With r2SCAN+rVV10, we obtain for BaO₂ (001) on a Ta₃N₅ (110) substrate a work of separation (WoS) of 0.69 J m⁻², a shortest interfacial contact distance of 1.82 angstrom and an interface dipole of -1.35 eV. Calculations on Ag₂ZnSnS₄ (001) on a KNbO₃ (100) substrate with r2SCAN+rVV10 yield a work of separation (WoS) of 0.48 J m⁻², a shortest interfacial contact distance of 2.23 angstrom and an interface dipole of 2.34 eV. Calculations on ScB₂ (112̄0) on an YN (100) substrate with r2SCAN+rVV10 (remark: this method failed a lab check: work of separation) yield a work of separation (WoS) of 1.92 J m⁻². With r2SCAN+rVV10, we obtain for AgCu₂PS₄ (110) on a ZrSiO₄ (110) substrate a work of separation (WoS) of 0.39 J m⁻², a shortest interfacial contact distance of 2.18 angstrom and an interface dipole of -0.47 eV. With r2SCAN+rVV10, we obtain for MgSc₂S₄ (110) on a BP (110) substrate a work of separation (WoS) of 0.81 J m⁻², a shortest interfacial contact distance of 1.92 angstrom and an interface dipole of -0.08 eV. Calculations on TaAs (101) on an InAs (110) substrate with r2SCAN+rVV10 (remark: this method failed a lab check: work of separation) yield a work of separation (WoS) of 1.84 J m⁻². With r2SCAN+rVV10, we obtain for C2/m In2Ge2O7(111) on R-3m CdCN2(11-20) a work of separation (WoS) of 1.20 J m⁻², a shortest interfacial contact distance of 1.88 angstrom and an interface dipole of 0.72 eV. With r2SCAN+rVV10, we obtain for I41md NbP(101) on Fd-3m Mg2GeO4(110) (remark: this method failed a lab check: work of separation) a work of separation (WoS) of 2.11 J m⁻². With r2SCAN+rVV10, we obtain for Ti (0001) on a Ga₂Se₃ (010) substrate (remark: this method failed a lab check: work of separation) a work of separation (WoS) of 2.64 J m⁻². Calculations on Ba(110) on Mo2C(110) (ζ-Fe2N structure) with r2SCAN+rVV10 yield an interfacial cleavage energy of 2.17 J m⁻², a work of adhesion (capped at twice the metal surface energy) of 0.80 J m⁻², a Young contact angle θ_Y of 0 degrees and an interlayer distance at the interface of 2.17 angstrom. Calculations on Cmcm NbB(010) on P63mc CdS(10-10) with r2SCAN+rVV10 (remark: this method failed a lab check: work of separation) yield a work of separation (WoS) of 2.05 J m⁻². With r2SCAN+rVV10, we obtain for Pm-3m TmMg(110) on Fm-3m Mg2Sn(111) (remark: this method failed a lab check: work of separation) a work of separation (WoS) of 1.25 J m⁻². Calculations on TiTe₂ (0001) on an Ag (111) substrate with r2SCAN+rVV10 yield a work of separation (WoS) of 0.99 J m⁻², a shortest interfacial contact distance of 2.78 angstrom and a work function of TiTe₂ minus that of Ag of 0.55 eV. With r2SCAN+rVV10, we obtain for AlInN₂ (100) [wurtzite (11-20)] on a B₆P (011̄2) substrate a work of separation (WoS) of 3.59 J m⁻², a shortest interfacial contact distance of 1.52 angstrom and an interface dipole of -0.66 eV. With r2SCAN+rVV10, we obtain for MgO (100) on a MgSe (100) substrate a work of separation (WoS) of 0.46 J m⁻², a shortest interfacial contact distance of 2.05 angstrom and an interface dipole of -0.68 eV. With r2SCAN+rVV10, we obtain for the interface between Os (0001) and Mo-terminated cubic perovskite-structured SrMoO₃ (001) an interfacial cleavage energy of 2.96 J m⁻², a work of adhesion (capped at twice the metal surface energy) of 2.96 J m⁻², a Young contact angle θ_Y of 101 degrees and an interlayer distance at the interface of 2.18 angstrom. With r2SCAN+rVV10, we obtain for MnGa (101) on a Ta₂AlC (0001) substrate a work of separation (WoS) of 4.14 J m⁻², a shortest interfacial contact distance of 2.62 angstrom and a work function of MnGa minus that of Ta₂AlC of -0.52 eV. With r2SCAN+rVV10, we obtain for TiN(001) on Y2Si2O7(111) (thortveitite structure) (remark: this method failed a lab check: a work of adhesion's change between two substrates) an interfacial cleavage energy of 1.25 J m⁻², a work of adhesion (capped at twice the metal surface energy) of 1.25 J m⁻² and a Young contact angle θ_Y of 107 degrees. Calculations on Fm-3m NdSe(100) on Pm-3n Nb3Au(100) with r2SCAN+rVV10 yield a work of separation (WoS) of 2.01 J m⁻², a shortest interfacial contact distance of 2.82 angstrom and a work function of NdSe minus that of Nb₃Au of -1.79 eV. Calculations on NdS₂ (100) on a Bi₄Te₃ (101̄1) substrate with r2SCAN+rVV10 yield a work of separation (WoS) of 0.37 J m⁻², a shortest interfacial contact distance of 2.96 angstrom and an interface dipole of 0.41 eV. Calculations on IrF₃ (011̄2) on a RbAlF₄ (001) substrate with r2SCAN+rVV10 yield a work of separation (WoS) of 0.15 J m⁻², a shortest interfacial contact distance of 2.92 angstrom and an interface dipole of 0.74 eV. Calculations on CoSi₂ (111) on a Co₂MnSi (111) substrate with r2SCAN+rVV10 yield a work of separation (WoS) of 6.08 J m⁻², a shortest interfacial contact distance of 2.31 angstrom and a work function of CoSi₂ minus that of Co₂MnSi of 1.18 eV. With r2SCAN+rVV10, we obtain for the interface between Re (0001) and Sr-terminated orthorhombic perovskite-structured SrSnO₃ (010) (remark: this method failed a lab check: a work of adhesion's change between two substrates) an interfacial cleavage energy of 0.96 J m⁻², a work of adhesion (capped at twice the metal surface energy) of 0.96 J m⁻² and a Young contact angle θ_Y of 134 degrees. Calculations on Pbcm CaNb2O4(010) on Pnna SnWO4(010) with r2SCAN+rVV10 yield a work of separation (WoS) of 2.07 J m⁻², a shortest interfacial contact distance of 2.21 angstrom and an interface dipole of -1.80 eV.